Calculated properties

Within DFT-PBEsol, BaAu3Ag2 in P6/mmm, #191 is found to have an energy of formation of -0.34 eV per atom.

Within DFT-HSE06, GeMo3C3Sn in Amm2, #38 is found to have an energy of formation of 0.62 eV per atom.

Cd3MgSTe3 in R3m, #160 was studied in DFT (LDA), where its energy of formation equals -0.52 eV per atom.

BiSbSeTe2 in C2/m, #12 was studied in PBEsol+D3(BJ) (remark: doubtful: it includes the strain energy of another functional's geometry), where its energy of formation equals -0.19 eV per atom.

Within DFT-PBEsol, HfTi3Rh4As4 in P-43m, #215 is found to have an energy of formation of -0.92 eV per atom.

Within DFT (LDA), Na2ThSb2 in P-3m1, #164 is found to have an energy of formation of -0.61 eV per atom.

Within DFT (LDA), Ga3AlP3Sb in Cm, #8 (remark: doubtful: it includes the strain energy of another functional's geometry) is found to have an energy of formation of -0.34 eV per atom.

Within DFT (LDA), IrSF in P3m1, #156 is found to have an energy of formation of -1.09 eV per atom.